Calculated properties

Sr3C3Te (space group #187) by DFT-r2SCAN => refractive index n⊥ for polarisation normal to c 2.185, nc 2.580
ZnSr2Sb2 (space group #36) by DFT-r2SCAN => na 3.258, refractive index for light polarized along the b axis 3.147, nc 3.200
Ag4ZrSe4 (space group I-42m) by r²SCAN and r²SCAN+rVV10 => refractive index n⊥ for polarisation normal to c 2.650, nc 2.606
HfAg4Te4 (space group #121) by r²SCAN and r²SCAN+rVV10 => refractive index n⊥ for polarisation normal to c 2.801, nc 2.802
La4O4SeS2 (space group #38) by DFT-r2SCAN => na 2.647, refractive index for light polarized along the b axis 2.263, nc 2.179
wurtzite copper(I) iodide (space group #186) by DFT-r2SCAN => refractive index n⊥ for polarisation normal to c 2.373, nc 2.403 [experiment: CuI (cubic, F-43m): refractive index 2.346 (at 589 nm); CuI (marshite, F-43m): refractive index 2.346 (at 589 nm, natural crystal)]
ordered CdTe0.5S0.5 (space group #115) by DFT-r2SCAN => refractive index n⊥ for polarisation normal to c 2.587, nc 2.573
Ga2CaSb2O7 (space group #155) by DFT-r2SCAN => refractive index n⊥ for polarisation normal to c 1.946, nc 1.787
arsenic pentaselenide (space group #43) by DFT-r2SCAN => na 2.651, refractive index for light polarized along the b axis 2.465, nc 2.455 [experiment: As2Se5 (amorphous, glass): refractive index 2.653 (at 5000 nm)]
BiBa4SbO (space group #107) by DFT-r2SCAN => refractive index n⊥ for polarisation normal to c 2.923, nc 2.829
hexagonal samarium phosphate by DFT-r2SCAN => refractive index n⊥ for polarisation normal to c 1.634, nc 1.731
Zn3Ga2Se6 (space group R3) by DFT-r2SCAN => refractive index n⊥ for polarisation normal to c 2.531, nc 2.569
Ta7BiO19 (space group #188) by DFT-r2SCAN => refractive index n⊥ for polarisation normal to c 2.317, nc 2.375
erbium aluminum borate (space group #155) by DFT-r2SCAN => refractive index n⊥ for polarisation normal to c 1.777, nc 1.704
barium oxychloride (space group #186) by DFT-r2SCAN => refractive index n⊥ for polarisation normal to c 1.731, nc 1.735
LiGaO2 (space group Pna21) by DFT-r2SCAN => na 1.773, refractive index for light polarized along the b axis 1.742, nc 1.772 [experiment: refractive index 1.7791 (single crystal, at 500 nm, greatest principal value), refractive index 1.7768 (single crystal, at 500 nm, middle principal value)]